KSb$_{2}$PO$_{12}$S$_{2}$ (No. 2), (001) surface plane, top layer O, then S, 2 O, O and K, from the bulk band edges; DFT-HSE06; ionisation energy: 9.2 eV
Sb$_{2}$S$_{3}$ (antimony(III) sulfide) (No. 11), (21$\bar{1}$) surface plane, top layer Sb$_{2}$S$_{3}$, then Sb$_{2}$S$_{3}$, from the bulk band edges; DFT-HSE06; CBM depth below vacuum: 3.9 eV